DFT results

DFT-LDA run on MoTeSeF (space group P2/m), superlattice with 1/1 periodicity (remark: doubtful: the cells may differ in a second way, such as a distortion that only some of them made, so their differences needn't come from the stated change) finished: density of states N(E) averaged over approximately EF ± 0.4 eV = 0.435 states/eV per atom
QSGW run on TiGeO₄ (space group I4₁/amd) finished: calculated energy band gap = 5.55 eV
MN15-L run on Ti₄TeSSe₆ (space group Pm) finished: density of states N(E) averaged over approximately EF ± 0.4 eV = 0.287 states/eV per atom
AM05 run on NbCo₂ (space group Fd3̄m) (remark: doubtful: it includes the strain energy of another functional's geometry) finished: formation energy per atom = -0.23 eV atom⁻¹ [observed: formation enthalpy -13.7 kcal/mol (298 K)]
PET-OMAD-S (machine-learned potential) run on Y₄CdPdAg₂ (space group P4/nmm), superlattice with 2/2 periodicity finished: arithmetic mean of the Voigt and Reuss shear moduli = 27.39 GPa, isotropic Young's modulus in the Voigt–Reuss–Hill (VRH) scheme = 73.02 GPa, νH = 0.333, polycrystalline P-wave velocity = 3.901 km s⁻¹, isotropic aggregate VS = 1.953 km s⁻¹, Debye temperature from elastic constants = 229.9 K
WC run on Ti3Ni (space group Pm-3n) (remark: doubtful: it includes the strain energy of another functional's geometry) finished: formation energy per atom = -0.22 eV atom⁻¹
r2SCAN meta-GGA run on LaScAl₂O₆ (space group P4/mmm), superlattice with 1/1 periodicity finished: ρ = 5.472 g/cc, average nearest-neighbor distance ⟨dNN⟩ = 1.984 Å, unit cell dimension a = 3.702 Å, c = 7.393 Å, mean nearest-neighbour (NN) distance of lanthanum for a coordination number of 12 = 2.657 Å, mean nearest-neighbour (NN) distance of scandium for a coordination number of 12 = 2.576 Å
r2SCAN meta-GGA run on GeC (germanium carbide) (space group Cmmm) finished: calculated energy band gap = 0.44 eV
OFR2 run on CaMg₂InO (space group P4/mmm) (remark: doubtful: it includes the strain energy of another functional's geometry) finished: formation energy per atom = -1.13 eV atom⁻¹
r2SCAN meta-GGA run on Sc₃Ru₂Fe (space group P4/mmm) finished: net magnetization = 0.30 μ_B/atom
PET-OMAD-S (machine-learned potential) run on Ti4ZnGaN2 (space group P-6m2), 1 + 1 superlattice finished: Debye temperature from elastic constants = 551.5 K
DFT-LDA run on FePtAuCu (space group I-4m2) finished: net magnetization = 0.86 μ_B/atom
HSE06 hybrid DFT run on RbGaAsH (space group P6₃mc) finished: atomic volume = 23.2 Å³/atom
r2SCAN meta-GGA run on HfTiGe (space group P4/nbm), superlattice with 2/2 periodicity finished: formation energy per atom = -0.65 eV atom⁻¹
r2SCAN meta-GGA run on Cu2AlGaTe4 (space group Pc), 2 + 2 superlattice finished: atomic volume = 27.4 Å³/atom
MACE-MPA-0 (machine-learned potential) run on La2FeRuGe2 (space group P21/m), 2 + 2 superlattice finished: compression modulus = 50 GPa
r2SCAN meta-GGA run on Ag₂ScAlO₄ (space group P2/c), superlattice with 2/2 periodicity finished: conduction-band effective mass = 0.54 m0
r2SCAN meta-GGA run on Hf₂GaC (space group R3m) finished: atomic volume = 16.3 Å³/atom
r2SCAN meta-GGA run on MnCr (space group Pm3̄m), superlattice with 1/1 periodicity (remark: doubtful) finished: ρ = 6.266 g/cc, average nearest-neighbor distance ⟨dNN⟩ = 2.640 Å, unit cell dimension a = 3.049 Å, mean nearest-neighbour (NN) distance of chromium for a coordination number of 8 = 2.640 Å, mean nearest-neighbour (NN) distance of manganese for a coordination number of 8 = 2.640 Å
r2SCAN meta-GGA run on VCuAl (space group P4/nmm) finished: unit cell dimension a = 3.068 Å, c = 8.435 Å, ρ = 5.918 g/cc, average nearest-neighbor distance ⟨dNN⟩ = 2.508 Å, mean nearest-neighbour (NN) distance of aluminum for a coordination number of 14 = 2.770 Å
PBEsol+SOC run on UOTe (uranium oxytelluride) (space group P4/nmm) finished: net magnetization = 0.52 μ_B/atom
r2SCAN meta-GGA run on ZrCuSiP (space group P4/nmm) finished: formation energy per atom = -0.79 eV atom⁻¹
DFT-LDA run on MnRuP₄ (space group P2/m) finished: net magnetization = 0.16 μ_B/atom
r2SCAN meta-GGA run on LaAlTeSe (space group Pm), 1 + 1 superlattice finished: atomic volume = 27.9 Å³/atom